initially clean monoclinic HfO<sub>2</sub>(-111) with 0.8 HF per nm² adsorbed, surface unit cell of 1.31 nm² | r2SCAN+rVV10 (remark: a rebuilt layer, which a real surface needn't reach) | mean Bader charge before the modification (surface Hf bonded to 1 F of the added atoms) 2.69 e | mean Bader charge after the modification (surface Hf bonded to 1 F of the added atoms) 2.75 e | mean length of the intact back bonds to O before the modification (surface Hf bonded to 1 F of the added atoms) 2.172 Å | mean length of the intact back bonds to O after the modification (surface Hf bonded to 1 F of the added atoms) 2.159 Å
originally adsorbate-free amorphous InGaZnO<sub>4</sub> following an uptake of 1.7 HF per nm², surface unit cell of 1.16 nm² | r2SCAN+rVV10 (remark: a rebuilt layer, which a real surface needn't reach; one patch of a glass that a learned potential made) | mean Bader charge before the modification (surface Zn bonded to 1 F of the added atoms) 1.28 e | mean Bader charge after the modification (surface Zn bonded to 1 F of the added atoms) 1.33 e | mean length of the intact back bonds to O before the modification (surface Zn bonded to 1 F of the added atoms) 1.905 Å | mean length of the intact back bonds to O after the modification (surface Zn bonded to 1 F of the added atoms) 1.931 Å
a rearranged form of amorphous Al2O3 with OH, after adsorbing 1.8 HCl per nm², 1.11 nm² cell | r2SCAN+rVV10 (remark: a rebuilt layer, which a real surface needn't reach; one patch of a glass that a learned potential made) | mean Bader charge before the modification (surface O bonded to 1 H of the added atoms) -1.71 e | mean Bader charge after the modification (surface O bonded to 1 H of the added atoms) -1.50 e | mean length of the intact back bonds to Al before the modification (surface O bonded to 1 H of the added atoms) 1.918 Å | mean length of the intact back bonds to Al after the modification (surface O bonded to 1 H of the added atoms) 1.869 Å